Q: What does DFT (PBEsol) give for B19 RhMo (+2.4% uniaxial deformation along [010])?
A: The DOS near E_F (about ±0.2 eV) is 0.787 states/eV per atom, the Fermi-surface average of v_F is 4.983 10⁵ m/s and the σ (uniaxial, tension positive) is 10.27 GPa.

Task: estimate the MS0 result for AlGaNiCu (P4mm) (using the PdNiGaAl cell parameters).
Answer: DOS near E_F (about ±0.2 eV) 0.239 states/eV per atom and Fermi-surface average of v_F 8.750 10⁵ m/s

Task: estimate the r2SCAN meta-GGA result for AlPt2ZrCa (I-4m2).
Answer: DOS near E_F (about ±0.2 eV) 0.728 states/eV per atom, Drude plasma energy ħω_p averaged over directions 3.669 eV, unscreened plasma energy in the basal plane 3.860 eV, Drude plasma energy ħω_p along the c axis 3.254 eV, orientation-averaged ρλ product 15.06 10⁻¹⁶ Ω m² and (ρλ)_ab 13.46 10⁻¹⁶ Ω m²

Q: What does DFT (PBEsol) give for ZnNiPdCa2 (Imm2)?
A: The DOS near E_F (about ±0.2 eV) is 0.465 states/eV per atom.

Q: What does AM05 give for Co2Ni2GePb (P4mm)?
A: The DOS near E_F (about ±0.2 eV) is 1.215 states/eV per atom, the spin polarisation of the electronic states near the Fermi level is -55.60 % and the highest spin magnetic moment among all atomic sites is 0.922 μ_B.

Task: estimate the r2SCAN meta-GGA result for Co5Cr (P-62m) (remark: doubtful).
Answer: DOS near E_F (about ±0.2 eV) 0.831 states/eV per atom, spin polarisation of the electronic states near the Fermi level -48.63 % and highest spin magnetic moment among all atomic sites 2.954 μ_B

Task: estimate the DFT-LDA result for TiHf3C2N2 (Cmmm).
Answer: DOS near E_F (about ±0.2 eV) 0.275 states/eV per atom

Q: What does HISS+SOC give for La2PTe (P4/mmm)?
A: The DOS near E_F (about ±0.2 eV) is 0.282 states/eV per atom and the Fermi-surface average of v_F is 8.811 10⁵ m/s.

Q: What does SOGGA give for AuAgMg2Ba (I4mm)?
A: The DOS near E_F (about ±0.2 eV) is 0.503 states/eV per atom.

Task: estimate the DFT (PBEsol) result for Mn2Fe2PdNi (P2/m) (remark: doubtful).
Answer: DOS near E_F (about ±0.2 eV) 1.184 states/eV per atom, spin polarisation of the electronic states near the Fermi level 2.12 %, Voigt–Reuss–Hill shear modulus 120.2 GPa, VRH-averaged elastic modulus E 288.9 GPa, highest spin magnetic moment among all atomic sites 1.357 μ_B and isotropic Poisson ratio (VRH) 0.202

Task: estimate the r2SCAN meta-GGA result for MoIr3 (P63/mmc) (remark: doubtful).
Answer: DOS near E_F (about ±0.2 eV) 0.640 states/eV per atom

Task: estimate the HSE12 result for Hf2S (P63/mmc) (remark: doubtful).
Answer: DOS near E_F (about ±0.2 eV) 0.290 states/eV per atom

Q: What does MS-PBEl give for AuPd (C2/m)?
A: The DOS near E_F (about ±0.2 eV) is 0.854 states/eV per atom and the Fermi-surface average of v_F is 3.660 10⁵ m/s.

Task: estimate the DFT (PBEsol) result for Zr2N (I41/amd) (+1.5% biaxial strain in the (001) plane).
Answer: DOS near E_F (about ±0.2 eV) 0.451 states/eV per atom, strain energy 8.234 meV per atom and ⟨σ_∥⟩ (tension positive) 5.266 GPa

Task: estimate the HSE06+D3(BJ) result for SnTiS2Se2 (P-3m1) (at 6 gigapascals).
Answer: DOS near E_F (about ±0.2 eV) 0.075 states/eV per atom

Q: What does HSE06 hybrid DFT give for Ni4PtMn (Cmmm) (-1.5% uniaxial deformation along [100])?
A: The DOS near E_F (about ±0.2 eV) is 0.286 states/eV per atom, the spin polarisation of the electronic states near the Fermi level is -24.73 %, the highest spin magnetic moment among all atomic sites is 4.160 μ_B, the strain energy is 1.032 meV per atom and the σ (uniaxial, tension positive) is -1.712 GPa.

Task: estimate the BLYP result for Zr3Ga5 (Pmmm).
Answer: DOS near E_F (about ±0.2 eV) 0.554 states/eV per atom

Q: What does mBEEF give for Ta3Nb2 (I4/mmm)?
A: The DOS near E_F (about ±0.2 eV) is 1.423 states/eV per atom.

Task: estimate the HSE06 hybrid DFT result for Zn4Ti3Hf (I4/mmm).
Answer: DOS near E_F (about ±0.2 eV) 0.590 states/eV per atom

Q: What does DFT (PBEsol) give for GaTi2P (Cmcm) (using the Zr2GaP cell parameters)?
A: The DOS near E_F (about ±0.2 eV) is 0.736 states/eV per atom.

Task: estimate the vdW-DF3-opt1 result for IrSrGe2 (R-3m) (+2.25% equibiaxial strain in (0001)).
Answer: DOS near E_F (about ±0.2 eV) 0.673 states/eV per atom, Fermi-surface average of v_F 4.025 10⁵ m/s, strain energy 12.74 meV per atom and ⟨σ_∥⟩ (tension positive) 4.480 GPa

Q: What does HISS give for GaBNSb (P3m1) (+2.4% equibiaxial strain in (0001))?
A: The DOS near E_F (about ±0.2 eV) is 0.083 states/eV per atom.

Task: estimate the r2SCAN meta-GGA result for NiPt2Si6 (P-3m1).
Answer: DOS near E_F (about ±0.2 eV) 0.273 states/eV per atom

Task: estimate the HSE06 hybrid DFT result for SnGe (Cm).
Answer: DOS near E_F (about ±0.2 eV) 0.335 states/eV per atom and Fermi-surface average of v_F 6.698 10⁵ m/s